DFT results

bixbyite In2O3 (space group Ia-3), P_O center, q = +3, off-site relaxation to a geometry resembling P_i + neighboring vacancy by HSE06 → distance from P to In (the 3rd nearest In among the neighbors of P and of its starting site) 3.47 Å, stretching force constant between P and In (the 3rd nearest In among the neighbors of P and of its starting site) 0.7 eV/Å², distance from P to In (the 4th nearest In among the neighbors of P and of its starting site) 3.82 Å, stretching force constant between P and In (the 4th nearest In among the neighbors of P and of its starting site) 0.5 eV/Å²